KHTeO3 (P21) / a switching path (energies and Berry phases in r²SCAN+rVV10) / ideal switching field 8.7 MV/cm
K2PbSnO3 (P21) / a switching path (energies and Berry phases in PBEsol) / ideal switching field 35.0 MV/cm
GaO(OH) (R3m) / a switching path (energies and Berry phases in PBEsol) / ideal switching field 3.7 MV/cm
Nb$_{10}$O$_{23}$I$_{4}$ (No. 35) / a switching path (energies and Berry phases in r²SCAN+rVV10) / ideal switching field 3.3 MV/cm
Al4CrO5(OH)5 (Cmc21) / a switching path (energies and Berry phases in r²SCAN+rVV10) / ideal switching field 43.1 MV/cm
CeZr2O6 (Pca21) / a switching path (energies and Berry phases in r²SCAN) / ideal switching field 10.3 MV/cm
Tm$_{2}$GeI$_{2}$ (No. 166) / a switching path / ideal switching field 0.0 MV/cm
ZrRb$_{2}$Te$_{2}$Se (No. 36) / a switching path (energies and Berry phases in r²SCAN+rVV10) / ideal switching field 6.8 MV/cm
NbLi$_{2}$NaSe$_{4}$ (No. 5) / a switching path (energies and Berry phases in r²SCAN+rVV10) / ideal switching field 26.7 MV/cm
příbramite (CuSbSe$_{2}$) / a symmetry test for polarity (on r²SCAN+rVV10's structure) / ideal switching field 0.0 MV/cm
rhombohedral Sb2Se3 (R-3m) / a symmetry test for polarity (on r²SCAN+rVV10's structure) / ideal switching field 0.0 MV/cm
LiSb$_{3}$O$_{7}$ (No. 7) / a switching path (energies and Berry phases in r²SCAN+rVV10) / ideal switching field 5.5 MV/cm / ideal switching field over the depolarising field P/ε0 3.11 %
MoO3·H2O (P21) / a switching path (energies and Berry phases in r²SCAN+rVV10) / ideal switching field 16.7 MV/cm
GeBrCl (No. 31) / a switching path / ideal switching field 0.4 MV/cm
H2O2 (P41212) / a symmetry test for polarity (on r²SCAN+D4's structure) / ideal switching field 0.0 MV/cm